Calculated properties

| Crystal | Symmetry | Case | Functional | Remark | Result |
|---|---|---|---|---|---|
| CoSi2 | Fm-3m, no. 225 | one F atom captured by the Si monovacancy, F with 1 Si and 2 Co neighbors | PBEsol on rescaled r²SCAN geometries | not checked against measurements | binding energy of interstitial fluorine to the vacancy excluding ZPE (positive for attraction) 1.17 eV; F–vacancy binding energy (relative to interstitial F, positive for attraction, with r2SCAN ZPE correction) 1.15 eV |
| RuO2 | P42/mnm, no. 136 | one F atom captured by the O monovacancy, F with 3 Ru and 1 O neighbors | r2SCAN | not checked against measurements; run without spin, though r2SCAN would give the crystal moments | binding energy of interstitial fluorine to the vacancy excluding ZPE (positive for attraction) 6.49 eV; E_bind(F_i–vacancy) incl. ZPE (attraction positive) 6.49 eV |
| V2N | P-31m, no. 162 | one F atom captured by the N monovacancy, energetically most favorable N site, F adjacent to 6 V | PBEsol on rescaled r²SCAN geometries | not checked against measurements | binding energy of interstitial fluorine to the vacancy excluding ZPE (positive for attraction) 1.39 eV; F–vacancy binding energy (relative to interstitial F, positive for attraction, with r2SCAN ZPE correction) 1.38 eV |
| WSi2 | I4/mmm, no. 139 | one F atom captured by the Si monovacancy, F with 1 W and 4 Si neighbors | r2SCAN | not checked against measurements | binding energy of interstitial fluorine to the vacancy excluding ZPE (positive for attraction) 4.25 eV; E_bind(F_i–vacancy) incl. ZPE (attraction positive) 4.28 eV |
| Nb | Im-3m | F trapped at a vacancy, F next to 5 Nb | r2SCAN | not checked against measurements | binding energy of interstitial fluorine to the vacancy excluding ZPE (positive for attraction) 1.63 eV; E_bind(F_i–vacancy) incl. ZPE (attraction positive) 1.64 eV |
| MoP | P-6m2, no. 187 | one F atom captured by the P monovacancy, F with 6 Mo and 1 P neighbors | PBEsol on rescaled r²SCAN geometries | not checked against measurements | binding energy of interstitial fluorine to the vacancy excluding ZPE (positive for attraction) 2.97 eV; F–vacancy binding energy (relative to interstitial F, positive for attraction, with r2SCAN ZPE correction) 3.01 eV |